Calculated properties

Task: estimate the DFT-r2SCAN result for VMnNi₂ (space group I4/mmm, tetragonal) (remark: doubtful).
Answer: calculated density 7.950 g cm⁻³, average distance from each atom to its closest neighbor 2.523 Å, a-axis lattice constant 3.569 Å, lattice constant c 7.324 Å and average V-site bond length (12 nearest neighbors) 2.545 Å

Task: estimate the DFT-r2SCAN result for Pb₄GeS₂Se₃ (space group R3m, rhombohedral).
Answer: calculated density 7.386 g cm⁻³, average distance from each atom to its closest neighbor 2.909 Å, a-axis lattice constant 4.221 Å, lattice constant c 52.56 Å and average Ge-site bond length (6 nearest neighbors) 2.857 Å

Task: estimate the DFT-r2SCAN result for V₂MoIr₉ (space group P4/mmm, tetragonal).
Answer: calculated density 19.02 g cm⁻³, average distance from each atom to its closest neighbor 2.693 Å, a-axis lattice constant 3.829 Å, lattice constant c 11.48 Å and average Mo-site bond length (12 nearest neighbors) 2.717 Å

Q: What does r2SCAN+D3(BJ) give for In₂B₃N₄As (space group Imm2, orthorhombic)?
A: The calculated density is 5.696 g cm⁻³, the average distance from each atom to its closest neighbor is 1.754 Å, the a-axis lattice constant is 2.697 Å, the b is 2.930 Å, the lattice constant c is 29.00 Å and the mean first-shell distance at the In site is 2.155 Å.